Simulation summary

| Crystal | Symmetry | Case | Functional | Energy difference ΔE with respect to the unstrained lattice [meV per atom] | ⟨σ∥⟩ (tension positive) [GPa] |
|---|---|---|---|---|---|
| SiGe | P63mc | -1.5% biaxial strain in the (11-20) plane | Tersoff (force field) | 5.629 | -2.886 |